Computed values

Compound  Symmetry  Case  Theory  Remark  Formation enthalpy [eV/atom]
Au2InScF6  Fm-3m, No. 225  -  GGA-PBEsol  -  -1.91
ordered Si0.25Ge0.75  C2/m, No. 12  -  DFT-LDA  -  0.01
In3P2Sb  C2221  -  vdW-DF-cx  -  -0.11
ordered Ti0.5Zr0.5Se1.5Te0.5  P2_1/m, No. 11  -  GGA-PBE  doubtful: it includes the strain energy of another functional's geometry  -1.15
YNbO4  P2/c, No. 13  starting from a monoclinic Pc cell  GGA-PBE  doubtful: it includes the strain energy of another functional's geometry  -3.16
ordered SnZr0.5Ti0.5O3  P4/mmm, No. 123  -  SevenNet-0 (machine-learned potential)  -  -2.24
ordered MoS0.5Se1.5  P-6m2, No. 187  -  r2SCAN+rVV10  -  -0.82
In3Ga2AlN6  P3m1, No. 156  -  GGA-PBE  doubtful: it includes the strain energy of another functional's geometry  -0.35